Within r²SCAN+SOC, Sc4MoAl3 [I4/mmm, tetragonal] is found to have a density of states within about 0.4 eV of the Fermi level of 0.591 states/eV per atom.
A neutral Pt monovacancy (VPt) in W2Ir5Pt [Amm2, orthorhombic] (supercell of 32 atoms) was studied in revTPSS, where its density of states within about 0.4 eV of the Fermi level equals 0.626 states/eV per atom.
Within LAK, LaSc2NO2 [P-3m1, trigonal] is found to have a density of states within about 0.4 eV of the Fermi level of 0.230 states/eV per atom.
Within r²SCAN+rVV10, a neutral Sn-on-Fe antisite in Sr3Fe2SnO9 [P-3] (45-atom cell) is found to have a density of states within about 0.4 eV of the Fermi level of 0.058 states/eV per atom, a spin polarisation near the Fermi level of 87.55 %, a net spin moment of the cell of 20 μB and a largest spin moment on one atom of 3.489 μB.
Sr3NiAl3Ge2 [P-62m, hexagonal] was studied in v2-sregTM, where its density of states within about 0.4 eV of the Fermi level equals 0.467 states/eV per atom.
A neutral Zn-on-Ca antisite defect (ZnCa) in Ca2Cu4ZnGe3 [P-4m2, tetragonal] (supercell of 30 atoms) was studied in GGA-PBEsol, where its density of states within about 0.4 eV of the Fermi level equals 0.386 states/eV per atom.
A neutral Ge-on-Si antisite defect (GeSi) (next to 3 Ge and 1 Si) in Ge7Si3C4 [Cm, monoclinic] (supercell of 42 atoms) was studied in r²SCAN, where its density of states within about 0.4 eV of the Fermi level equals 0.139 states/eV per atom.
Within BEEF-vdW, B2 MnPd is found to have a density of states within about 0.4 eV of the Fermi level of 0.627 states/eV per atom and a largest spin moment on one atom of 3.962 μB. In the lab, MnPd (P4/mmm) shows an ordered moment of 4.4 μB (for Mn, neutron diffraction).
A neutral In vacancy in In2CuMnS4 [I-42m] (32-atom cell) was studied in LDA, where its density of states within about 0.4 eV of the Fermi level equals 0.203 states/eV per atom, its spin polarisation near the Fermi level equals -46.68 %, its net spin moment of the cell equals 19.48 μB and its largest spin moment on one atom equals 4.579 μB.
Au substituting for Ag (site 2 of 5) in SrLaAg10 [Pmmm] (1 in 20) was studied in GGA-PBEsol, where its density of states within about 0.4 eV of the Fermi level equals 0.496 states/eV per atom.
Within OFR2, WMo3S2Te6 [Pm] is found to have a density of states within about 0.4 eV of the Fermi level of 0.335 states/eV per atom.
Within HSE06, a sheet of MoVS3Se is found to have a density of states within about 0.4 eV of the Fermi level of 0.316 states/eV per atom.
Within r²SCAN+D3(BJ), an Au-on-Ta substitution (AuTa) (site 2 of 2) in 4Hb-tantalum(IV) selenide (1/12 substitution) is found to have a density of states within about 0.4 eV of the Fermi level of 0.544 states/eV per atom.
A Nb-on-Ti substitution (NbTi) in TiIr3 [P63/mmc, hexagonal] (1/6 substitution) was studied in r²SCAN, where its density of states within about 0.4 eV of the Fermi level equals 0.703 states/eV per atom.
Within BEEF-vdW, FeCo20Pd9 [P31m] is found to have a density of states within about 0.4 eV of the Fermi level of 1.026 states/eV per atom, a spin polarisation near the Fermi level of -69.62 % and a largest spin moment on one atom of 2.942 μB.
Within r²SCAN+SOC, a Sr-on-Y substitution (SrY) in CaYIr4 [F-43m, cubic] (1/4 substitution) is found to have a density of states within about 0.4 eV of the Fermi level of 0.773 states/eV per atom.
Within optB88-vdW, a Se-on-S substitution (SeS) (site 2 of 4) in NbW3S4Te4 [Pm, monoclinic] (1/8 substitution) is found to have a density of states within about 0.4 eV of the Fermi level of 0.386 states/eV per atom.
Substitutional Li (LiAg) in 2H-metallic silver (with 2.78% lithium) was studied in LDA, where its density of states within about 0.4 eV of the Fermi level equals 0.287 states/eV per atom.
Within r²SCAN, a Sn-on-Zn substitution (SnZn) (site 1 of 2) in CaNi2Zn3 [P6/mmm, hexagonal] (with 5.56% tin) is found to have a density of states within about 0.4 eV of the Fermi level of 0.452 states/eV per atom.
Within GGA-PBEsol, SrAgCuGe2 [F222, orthorhombic] is found to have a density of states within about 0.4 eV of the Fermi level of 0.339 states/eV per atom.
Pt substituting for Pd in Pd2P [Fm-3m] (1 in 16) was studied in HSE06, where its density of states within about 0.4 eV of the Fermi level equals 0.523 states/eV per atom.
Within HSE06, a neutral Ir-on-Sc antisite in Sc2HfIr9 [P4/mmm] (24-atom cell) is found to have a density of states within about 0.4 eV of the Fermi level of 0.516 states/eV per atom.
Within GGA-PBEsol, a neutral Ga-on-Al antisite defect (GaAl) (next to 7 Al and 5 Ga) in Ga5Al7 [C2/m, monoclinic] (supercell of 36 atoms) is found to have a density of states within about 0.4 eV of the Fermi level of 0.426 states/eV per atom.
Within HSE06, a Zr-on-Ta substitution (ZrTa) in TaNbNi2Al4 [Cm, monoclinic] (1/4 substitution) is found to have a density of states within about 0.4 eV of the Fermi level of 0.411 states/eV per atom.